Simulation summary

When a neutral Li interstitial defect in triclinic ordered Si3.5Ge1.5C2 (space group P1, No. 1) (pure-element reservoirs, 28-atom supercell) is calculated with vdW-DF-cx (remark: doubtful: it includes the strain energy of another functional's geometry), the E_form is 1.06 eV.